compound & symmetry & system & functional & remark & substitution energy [eV] \\
\hline
LiMnBO$_3$ & P$\bar{6}$ & Pd dopant on a Li site, sublattice concentration 1/6 & DFT-r2SCAN & not the ground state & 4.87 \\
Zr$_4$WZn$_3$ & P4/mmm & Ag dopant on a Zn site (next to 1 W, 5 Zn and 8 Zr), sublattice concentration 1/12 & r2SCAN+rVV10 & - & 0.72 \\
CsMg4P2As & P4/mmm & Te substituting for As, 1 in 4 & MACE-MPA-0 (machine-learned potential) & - & 0.58 \\
Cd$_2$Zn$_4$SeTe$_5$ & P1 & Sb dopant on a Zn site (site 1 of 4), sublattice concentration 1/8 & PET-MAD-S 1.6 (machine-learned potential) & - & 2.29 \\
LaAuIn5 & P4/mmm & Al substituting for In (12-fold site), 1 in 20 & SG4 & doubtful: it includes the strain energy of another functional's geometry & 0.33 \\
TaSn$_2$S$_4$Se$_2$ & P$\bar{3}$m1 & Al dopant on a Sn site, sublattice concentration 1/8 & PET-OMAD-S (machine-learned potential) & doubtful: it includes the strain energy of another functional's geometry & -1.01 \\
rutile PbO$_2$ & - & W dopant on a Pb site, sublattice concentration 1/8 & DFT-r2SCAN & - & -5.23 \\
A15 Mo3Sn & Pm-3n & Al substituting for Mo, 1 in 24 & DFT-r2SCAN & - & 0.43 \\
Ni$_7$Au$_2$ & P$\bar{3}$1m & Pt dopant on a Ni site (next to 6 Au and 6 Ni), sublattice concentration 1/21 & DFT (LDA) & doubtful: it includes the strain energy of another functional's geometry & 0.28 \\
LuAuSi & P$\bar{6}$m2 & Ge dopant on a Si site, sublattice concentration 1/8 & r2SCAN+SOC & doubtful: it includes the strain energy of another functional's geometry & 0.08 \\
CsRbTl$_2$I$_4$ & P2/m & Pb dopant on a Tl site (site 1 of 2), sublattice concentration 1/8 & r2SCAN+rVV10 & - & 1.47 \\
L12 PdCu$_3$ & - & Au dopant on a Pd site, sublattice concentration 1/8 & optB88-vdW & doubtful: it includes the strain energy of another functional's geometry & 0.13 \\